First-principles data

HfMoSe3Te [P3m1, trigonal]
functional: HSE06
computed band gap: 0.00 eV

Al4P3As [Amm2, orthorhombic], constrained to the Ga4P3As lattice
functional: PBE
computed band gap: 1.37 eV

Rb2PtC2 [P-3m1, trigonal]
functional: HSE06@PBE
computed band gap: 1.85 eV

β-Si3N4
functional: HSE06@PBE
computed band gap: 5.80 eV
experiment: Si3N4 (amorphous): band gap = 5.0 eV (stoichiometric)

h-BN [P6_3/mmc, hexagonal]
functional: HSE06
computed band gap: 4.79 eV
experiment: band gap = 6.0 eV (hexagonal)

W2SeTe3 [P-3m1, trigonal], P-3m1 site ordering, fraction of unlike pairs = 5%
functional: HSEsol
computed band gap: 0.70 eV

rutile SnO2
functional: PBE0@PBE
computed band gap: 3.44 eV
experiment: band gap = 3.6 eV (n-type)

GeSe, free-standing 2D crystal, -1% equibiaxial in-plane strain
functional: HSEsol
computed band gap: 1.08 eV

GeSi2O6 [C2, monoclinic], +2.4% strain along [001], no Poisson relaxation
functional: LDA
computed band gap: 4.52 eV

MgCdCl4, free-standing 2D crystal
functional: PBEsol
computed band gap: 4.33 eV

KNbCl6 [P21]
functional: MS2
computed band gap: 2.48 eV

Ca2BiNbO6 [Amm2, orthorhombic], constrained to the Pb2BiNbO6 lattice
functional: HSE06@PBE
computed band gap: 2.55 eV

FeCrSiGe [P2_1, monoclinic], +0.5% biaxial strain parallel to (100)
functional: LDA
computed band gap: 0.00 eV

ScAl4BN6 [P3m1, trigonal]
functional: r2SCAN
computed band gap: 2.74 eV

Tl2CdSnTe4 [I-42m, tetragonal]
functional: PBE0@PBE
computed band gap: 1.54 eV

GaBP2 [R3m, rhombohedral], -4.5% biaxial strain parallel to (0001)
functional: LAK
computed band gap: 0.34 eV

IrAl2 [P4/mmm, tetragonal]
functional: MS2
computed band gap: 0.00 eV

FeMn2CSn [P4/mmm, tetragonal], under 4 GPa pressure
functional: r2SCAN
computed band gap: 0.00 eV

KSnF3 [Pm-3m, cubic]
functional: PBEsol
computed band gap: 1.50 eV

LaLuAl2O6 [P-3m1, trigonal]
functional: HSE06
computed band gap: 4.95 eV

Ba3S2Se [P-6m2, hexagonal]
functional: GLLB-SC
computed band gap: 4.31 eV

SrHgPBr [Pmm2], +2% uniaxial strain along [010]
functional: r2SCAN+D3(BJ)
computed band gap: 0.69 eV

Ti3Mo3Al2C4 [P-3m1, trigonal], under 8 GPa pressure
functional: PBE
computed band gap: 0.00 eV

Sn2O3 [Cmcm, orthorhombic]
functional: PBE
computed band gap: 1.56 eV